{"compound": "w-AlN", "system": "(10-10) face, thickness t = 13.6 Å", "method": "PET-OMAD-S (machine-learned potential)", "surface energy per unit area [J m-2]": 2.26}
{"compound": "CaCdBr4", "space_group": "C2/m", "system": "sheet, 2 layers", "method": "PBE+D3(BJ)", "E_vac − E_CBM [eV]": 4.08}